Computed values

PET-OMat-S+D3(BJ) (machine-learned potential) run on In5PAs3Sb in R3m finished: bulk modulus K = 51 GPa
DFT (r2SCAN) run on beta-AgAlO₂ finished: min. optical phonon freq. at Γ (imag. as negative) = 48.94 cm^-1
DFT (r2SCAN) run on PtPdAl₂ in Fm-3m finished: density of electronic states g(E) within roughly 0.2 eV on either side of the Fermi level = 0.306 states/eV per atom, average electron speed at the Fermi level = 10.45 10⁵ m/s
DFT (r2SCAN) run on NbIrGa in P-62m finished: atomic volume = 15 Å³/atom